Simulation summary

Within HSE06 on r2SCAN geometries, a Ga atom (bonded to 4 O; 3.32 Å from the defect) at an O vacancy holding two H (charge +2; as one H on metal and a hydroxyl; the missing O was bonded to 3 Zn; nearest metals Zn at 1.8 Å, Zn at 2.2 Å, Zn at 2.5 Å, Zn at 3.2 Å and In at 3.7 Å) in a-InGaZnO4 (cooling rate 270 K/ps) (remark: such values missed their lab check; a learned potential made the glass) is found to have a ⁷¹Ga quadrupolar coupling constant C_Q of 16.4 MHz.